DFT results

Sn₃S₅Se [#156], -1.5% (0001) biaxial strain by DFT-LDA → mean electron effective mass 0.31 electron masses
KAuBrI [#160], at a pressure of 1.5 GPa by GGA-PBEsol → mean electron effective mass 0.21 electron masses
Zn₂VAsO₇ [#12], C2/m site ordering, fraction of unlike pairs = 100% by r²SCAN → mean electron effective mass 2.77 electron masses
InScN2 [Pna21] by GGA-PBEsol → mean electron effective mass 0.49 electron masses
In5GaAs2P4 [P1], -3% uniaxial strain along [010] by PBE+D3 → mean electron effective mass 0.04 electron masses
Ga4As3P [Cm], -2% biaxial strain in the (001) plane by PBE+D3+SOC → mean electron effective mass 0.15 electron masses [experimental value: GaP0.25As0.75 (alloy, F-43m): electron mass 0.15 m_e (5.7e+18 carriers per cm³, 300 K, n-type, reflectivity and Faraday rotation)]
Rb2KAsF6 [Fm-3m], +1.5% shear strain between [001] and [110] by GGA-PBEsol (remark: doubtful: the k-points may have missed a band edge, or a crossing of bands) → mean electron effective mass 1.60 electron masses
Pb₂STe [#25], +1.5% (100) biaxial strain by GGA-PBEsol (remark: doubtful: the gap is so narrow that the bands may be inverted) → mean electron effective mass 0.19 electron masses
Ruddlesden-Popper Sr₂ZrO₄, at a pressure of 8 GPa by GGA-PBEsol (remark: doubtful) → mean electron effective mass 0.49 electron masses
MgGeO₂ [#129] by vdW-DF-cx → mean electron effective mass 0.45 electron masses
HfWO₅ [#31] by r²SCAN → mean electron effective mass 0.77 electron masses
Al₃As₂Sb [#44], [100], [001] shear strain component = +2.25% by DFT-LDA → mean electron effective mass 0.33 electron masses
SnSiO4 [P21/c], -2.4% biaxial strain in the (001) plane by GGA-PBEsol → mean electron effective mass 0.30 electron masses
NaNbO₃ [#160], ε_[0001] = +1.6%, uniaxial by GGA-PBEsol → mean electron effective mass 0.74 electron masses
Sc₂SbFeO₆ [#8] by DFT-LDA (remark: doubtful) → mean electron effective mass 4.43 electron masses
witherite (BaCO₃) [#62] by rSCAN → mean electron effective mass 0.91 electron masses
PbSi₉ [#82], [110], [001] shear strain component = +5.4% by GLLB-SC → mean electron effective mass 0.32 electron masses
orthorhombic CaHfO₃, +0.5% (100) biaxial strain by GGA-PBE → mean electron effective mass 0.82 electron masses
NaTa₃O₈ [#59] by SCAN → mean electron effective mass 1.07 electron masses
monoclinic NaOH [#11], +2.25% (010) biaxial strain by r²SCAN → mean electron effective mass 0.49 electron masses
Hf₃SiO₈ [#10] by GGA-PBEsol → mean electron effective mass 0.61 electron masses
MgZn₄S₃Se₂ [#160], -1.6% (0001) biaxial strain by vdW-DF-cx → mean electron effective mass 0.15 electron masses
MgAl2O4 [R3m], -0.5% biaxial strain in the (0001) plane by GGA-PBE → mean electron effective mass 0.37 electron masses
In₂Al₃P₅ [#160] by GGA-PBE → mean electron effective mass 0.37 electron masses
Al₄N₃F₃ [#5], -2% (001) biaxial strain by GGA-PBEsol → mean electron effective mass 0.36 electron masses
Ga₂PAs [#156], [112̄0], [11̄00] shear strain component = +4.5% by GGA-PBEsol → mean electron effective mass 0.16 electron masses
SiS2, sheet by PBE+SOC → mean electron effective mass 0.28 electron masses
WMoO₄ [#187] by rev-vdW-DF2 → mean electron effective mass 0.65 electron masses
HgNCl [#14], at a pressure of 4 GPa by r²SCAN → mean electron effective mass 0.42 electron masses
Ge₄N₄OS [#8], ε_[010] = -2%, uniaxial by PBE+D3 → mean electron effective mass 0.30 electron masses
ScCu₂InO₄ [#10] by mBJ → mean electron effective mass 0.70 electron masses
CdZnSi₂O₆ [#146], ε_biax = +4.5% in the (0001) plane, all other strains zero by GLLB-SC → mean electron effective mass 0.34 electron masses